{"formula": "Ba2InGa3Al4", "sg": "P-4m2", "xc": "r²SCAN", "volume per atom [Å³/atom]": 24}
{"formula": "Au5Zn intermetallic", "sg": "Cmmm, no. 65", "xc": "r²SCAN", "imaginary part of the interband dielectric function at 0.5 eV": 94, "imaginary part of the interband dielectric function at 0.75 eV": 40, "imaginary part of the interband dielectric function at 1 eV": 19, "imaginary part of the interband dielectric function at 1.25 eV": 10, "imaginary part of the interband dielectric function at 1.5 eV": 7.6, "imaginary part of the interband dielectric function at 2 eV": 4.7}
{"formula": "barium vanadium fluoride BaV4F12", "sg": "I4/mmm, no. 139", "xc": "r2SCAN+U", "largest sphere-integrated spin magnetic moment [Bohr magnetons]": 1.91, "average spin splitting within 1 eV below the valence band maximum [eV]": 0.013, "average spin splitting in the lowest 1 eV of unoccupied states [eV]": 0.001, "altermagnetic stabilisation energy, min E_other − min E_AM [meV per magnetic atom]": 2.6}
{"formula": "C8H13N2O5P", "sg": "Pc, no. 7", "xc": "r2SCAN+rVV10", "volume per atom [Å³/atom]": 9}
{"formula": "silver vanadium sulfide AgVS2", "sg": "P-6m2, no. 187", "xc": "r²SCAN", "remark": "With all its spins parallel, the crystal lies 26 meV per spin above this order in r2SCAN, which is far less than in the model. So its spins don't follow the model, and none of these values can be relied on", "critical temperature for antiferromagnetic order [K]": 144, "mean-field ordering temperature [K]": 380, "Curie–Weiss temperature [K]": -1230, "total magnon bandwidth W_mag [meV]": 499, "maximum spin wave speed c_max [km s⁻¹]": 220, "minimum magnon velocity v_min [km s⁻¹]": 150}
{"formula": "C14H28CuN2O12S2", "sg": "P-1, no. 2", "xc": "r2SCAN+rVV10", "heat of formation [eV per atom]": -0.6}
{"formula": "C20H26CoF8N4O10", "sg": "P-1, no. 2", "xc": "r2SCAN+rVV10", "μ_0M [T]": 0.053}
{"formula": "F9KO2Tc2", "sg": "P2/c, no. 13", "xc": "r2SCAN+rVV10", "energy above the convex hull [meV atom⁻¹]": 0.0, "atomization energy per atom [eV per atom]": 4.37, "mass per unit volume [g cm⁻³]": 3.86}
{"formula": "BaPdIn2Ge", "sg": "I4mm", "xc": "r²SCAN", "distance between the nearest palladium and germanium atoms [angstrom]": 2.54, "distance between the nearest palladium and indium atoms [angstrom]": 2.73, "distance between the nearest barium and germanium atoms [angstrom]": 3.44}
{"formula": "SSbSeTl", "sg": "P-1, no. 2", "xc": "r2SCAN+rVV10", "volume per atom [Å³/atom]": 28}
{"formula": "bismuth tin selenide BiSn3Se6", "sg": "P21/m, no. 11", "xc": "r2SCAN+rVV10", "heat of formation [eV per atom]": -0.4}
{"formula": "lithium niobium oxide Li5Nb6O18", "sg": "P1, no. 1", "xc": "r²SCAN", "volume per atom [Å³/atom]": 11}